1. Sc5AsSe5(100) slab in C2/m, 17.1 Å slab: N12 (remark: doubtful: it includes the strain energy of another functional's geometry) E_surf 1.19 J/m2
2. YSc2N in R-3m, neutral Y-on-Sc antisite, 36-atom cell: HSE12s density of states within about 0.4 eV of the Fermi energy 0.851 states/eV per atom
3. HgGeSe in Pmn21: HISS calculated band gap E_g 0.00 eV
4. MnFrSb in P4/nmm, neutral Mn-site vacancy (VMn), supercell size: 24 atoms: HSE06 (remark: doubtful: the moment doesn't fit the electron count, so bands are partly filled on this k-mesh) calculated largest E_g near the Fermi energy 0.545 eV, calculated ε(lowest unoccupied) − ε(highest occupied) 0.000 eV, net μ_spin per cell 3.5 Bohr magnetons, highest spin magnetic moment among all atomic sites 4.397 Bohr magnetons
5. Fe2CeP2 in I4/mmm, substitutional La impurity at the Ce site (LaCe), 1 out of 5: PBEsol density of states within about 0.4 eV of the Fermi energy 1.304 states/eV per atom
6. Hf4O(110) slab in Fdd2, 14.9 Å slab: HISS electron work function 3.50 eV
7. Ba3Ca4 in I4/mmm, (001) surface, 15.5 Å film: PBEsol calculated band gap E_g 0.00 eV
8. Al3AgNiPt(11-20) slab in P3m1, 8.6 Å slab: r2SCAN E_surf 1.34 J/m2